According to PET-MAD (a learned potential), O hopping along Si⁰-Si²⁺-O at a Si(001)/SiO2 interface, model A (entry 28: Si-Si 2.35 Å, Si-O-Si 141°) has an energy change in the hop of 4.82 eV and a migration barrier of 4.99 eV. At the HSE06 (VASP, on relaxed structures) level, the B hop via Si2+–O–Si4+ (Si(001)/SiO2 interface, model A, crossing 21, θ(Si–O–Si) = 148°, q = +1) shows an energy change in the hop of 0.532 eV and a migration barrier of 1.84 eV. At the PET-MAD (a learned potential) level, C hopping along O-Si⁴⁺-O at a Si(001)/SiO2 interface, model B (around 1: Si-O-Si 123° and 150°) at -3.0% strain shows an energy change in the hop of -0.496 eV and a migration barrier of 1.33 eV.